First-principles data

Q: What does hybrid DFT (HSE06) give for Ba₅Sb₂O₂ (P4/mmm, no. 123)?
A: The calculated band gap Eg is 0.87 eV.